Computed values

According to PBE+D3, B1 lanthanum phosphide (+1.2% shear deformation between [110] and [001]) has a computed bandgap of 0.0 eV.
According to DFT (PBEsol), Cd13 Fe1 [C2/m, No. 12] has an a-axis length of 11.83 angstrom, a cell length b of 8.414 angstrom, a cell length c of 5.721 angstrom, a density of 9.025 g cm⁻³, a mean nearest-neighbor separation of 2.860 angstrom and a conventional unit cell angle β of 101.4 °.